Calculated properties

Q: What does r²SCAN give for WNbCN in P3m1?
A: The electronic density of states near the Fermi level (within about 0.4 eV) is 0.242 states/eV per atom.

Q: What does r²SCAN give for Ge incorporated on the As sublattice (Ge_{As}) in Nb2CAs MAX phase (sublattice concentration 1/8)?
A: The ΔE_sub is 0.59 eV.

Task: estimate the GGA-PBEsol result for ordered Sn0.5Si0.5O2 in C2221.
Answer: enthalpy of formation -2.08 eV/atom

Q: What does r2SCAN+rVV10 give for ordered MoS1.5Te0.5 in P3m1?
A: The length of lattice vector a is 3.260 Å and the length of lattice vector c is 12.84 Å.